Simulation summary

Calculations on orthorhombic Co2MoTa (Cmmm) with revTPSS (remark: doubtful: the k-mesh, or the interpolation on it, may be too coarse) yield an electronic density of states near the Fermi level (within about 0.2 eV) of 0.909 states/eV per atom and a mean Fermi velocity ⟨v_F⟩ of 4.052 10⁵ m/s.
Calculations on zinc blende niobium(III) nitride with DFT (PBE) yield an electronic density of states near the Fermi level (within about 0.2 eV) of 0.728 states/eV per atom, a mean Fermi velocity ⟨v_F⟩ of 3.516 10⁵ m/s and a relative total energy (P63/mmc phase taken as zero) of 402.1 meV per atom.
With DFT-LDA, we obtain for rhombohedral MoNbTi2C4 (R3m) (+6.75% shear strain between [0001] and [1-100]) an electronic density of states near the Fermi level (within about 0.2 eV) of 0.390 states/eV per atom.
With DFT (PBEsol), we obtain for cubic CuTa (Pm-3m) (remark: doubtful) an electronic density of states near the Fermi level (within about 0.2 eV) of 0.471 states/eV per atom.
Calculations on NbRu (P4/mmm) with DFT-LDA yield an electronic density of states near the Fermi level (within about 0.2 eV) of 1.138 states/eV per atom and a mean Fermi velocity ⟨v_F⟩ of 4.786 10⁵ m/s.
Calculations on MnFePd3Ni3 (Pmmm) with DFT (PBEsol) yield an electronic density of states near the Fermi level (within about 0.2 eV) of 0.679 states/eV per atom, a DOS spin polarization near E_F of -38.04 % and a maximum spin magnetic moment on a single atom of 3.634 Bohr magnetons.
With DFT (PBE), we obtain for orthorhombic ordered Ti0.5Zr0.5Si2 (Amm2) an electronic density of states near the Fermi level (within about 0.2 eV) of 0.225 states/eV per atom.
With DFT (PBEsol), we obtain for monoclinic BiAs6 (C2/m) an electronic density of states near the Fermi level (within about 0.2 eV) of 0.458 states/eV per atom.
With DFT (PBEsol), we obtain for tetragonal Mn2SmSi2 (I4/mmm) (-1% biaxial strain in the (001) plane) an electronic density of states near the Fermi level (within about 0.2 eV) of 2.019 states/eV per atom, a DOS spin polarization near E_F of 64.41 %, a maximum spin magnetic moment on a single atom of 5.353 Bohr magnetons, a strain energy E_s of 1.517 meV per atom and a mean in-plane stress σ_∥ (positive = tensile) of -1.644 GPa.
With DFT (PBE), we obtain for cubic VPbO3 (Pm-3m) (at 12 GPa) an electronic density of states near the Fermi level (within about 0.2 eV) of 0.349 states/eV per atom and a DOS spin polarization near E_F of 17.23 %.
With DFT (PBE), we obtain for orthorhombic TiHfN (Cmmm) (+2.4% uniaxial strain along [001]) an electronic density of states near the Fermi level (within about 0.2 eV) of 0.483 states/eV per atom, a strain energy E_s of 8.753 meV per atom and an applied uniaxial stress (σ > 0 for tension) of 7.971 GPa.
With DFT (r2SCAN), we obtain for orthorhombic SnIn2AgAu4 (Pmm2) an electronic density of states near the Fermi level (within about 0.2 eV) of 0.319 states/eV per atom.